Calculated properties

At the G0W0 with spin-orbit coupling level, BaAlO₄B (Pnma) shows a calculated band gap Eg of 6.71 eV. At the HSE06 hybrid DFT level, LiB (Pn3̄m) shows a calculated band gap Eg of 1.51 eV.